VWO5 (vanadium tungsten oxide) [P4/n] by r2SCAN+U+rVV10 → mass density 5.80 g cm⁻³